{"formula": "A-site-ordered perovskite BaLaCo2O6", "sg": "P4/mmm", "xc": "GGA-PBEsol", "resistivity ρ at 300 K [μΩ·cm]": 39.0}
{"formula": "Ca2InN", "sg": "#63", "xc": "r²SCAN", "resistivity ρ at 300 K [μΩ·cm]": 100.0}
{"formula": "ZrTi2N", "sg": "Cmmm", "xc": "r²SCAN", "resistivity ρ at 300 K [μΩ·cm]": 20.0}
{"formula": "MoAl12", "sg": "Im-3", "xc": "r²SCAN", "resistivity ρ at 300 K [μΩ·cm]": 23.0}
{"formula": "AlRh2Sc", "sg": "#225", "xc": "r²SCAN", "resistivity ρ at 300 K [μΩ·cm]": 7.4}
{"formula": "ZrTa3C4", "sg": "Pm-3m", "xc": "PBEsol with spin–orbit coupling", "resistivity ρ at 300 K [μΩ·cm]": 17.0}
{"formula": "HfPtRuZn", "sg": "#216", "xc": "r²SCAN", "resistivity ρ at 300 K [μΩ·cm]": 9.5}
{"formula": "Mg3Pd4Zn", "sg": "#139", "xc": "r²SCAN", "resistivity ρ at 300 K [μΩ·cm]": 4.0}
{"formula": "SrLaPt2As2", "sg": "P-3m1", "xc": "r²SCAN", "resistivity ρ at 300 K [μΩ·cm]": 25.0}
{"formula": "Ba2IrO3", "sg": "#71", "xc": "r²SCAN", "resistivity ρ at 300 K [μΩ·cm]": 12.0}
{"formula": "B2CRh2Th", "sg": "#139", "xc": "PBEsol with spin–orbit coupling", "resistivity ρ at 300 K [μΩ·cm]": 13.0}
{"formula": "Cu2HfP2", "sg": "#164", "xc": "r²SCAN", "resistivity ρ at 300 K [μΩ·cm]": 25.0}
{"formula": "Al5CoMn4", "sg": "#123", "xc": "GGA-PBEsol", "resistivity ρ at 300 K [μΩ·cm]": 19.0}
{"formula": "cubic Laves phase Ir2Y", "xc": "r²SCAN", "resistivity ρ at 300 K [μΩ·cm]": 73.0}
{"formula": "Heusler Co2GaNb", "xc": "GGA-PBEsol", "resistivity ρ at 300 K [μΩ·cm]": 41.0}
{"formula": "La3Pd4Si4", "sg": "Immm", "xc": "r²SCAN", "resistivity ρ at 300 K [μΩ·cm]": 69.0}
{"formula": "cuprostibite (dicopper antimonide)", "xc": "r²SCAN", "resistivity ρ at 300 K [μΩ·cm]": 9.4}
{"formula": "Co4Pt", "sg": "#87", "xc": "GGA-PBEsol", "resistivity ρ at 300 K [μΩ·cm]": 4.6}
{"formula": "C3GaV4", "sg": "#194", "xc": "r²SCAN", "resistivity ρ at 300 K [μΩ·cm]": 33.0}
{"formula": "CNb3Si", "sg": "#63", "xc": "r²SCAN", "resistivity ρ at 300 K [μΩ·cm]": 40.0}
{"formula": "Nb3Te", "sg": "#223", "xc": "r²SCAN", "resistivity ρ at 300 K [μΩ·cm]": 34.0}
{"formula": "Hf2TiN", "sg": "Immm", "xc": "PBEsol with spin–orbit coupling", "resistivity ρ at 300 K [μΩ·cm]": 29.0}
{"formula": "N3ScTi2", "sg": "#71", "xc": "r²SCAN", "resistivity ρ at 300 K [μΩ·cm]": 19.0}
{"formula": "Ni2SiZn3", "sg": "#227", "xc": "r²SCAN", "resistivity ρ at 300 K [μΩ·cm]": 14.0}